## body-centered cubic Li(100) on rhombohedral MgCN₂(011̄2)
r2SCAN+rVV10 results
minimum atom–atom distance between film and substrate: 2.08 Å
interfacial dipole shift: 0.49 eV

## I4/mmm ZrAl3(001) on P-4m2 AlGaAs2(001) [zincblende (100)]
r2SCAN+rVV10 results
minimum atom–atom distance between film and substrate: 2.81 Å
interfacial dipole shift: -0.51 eV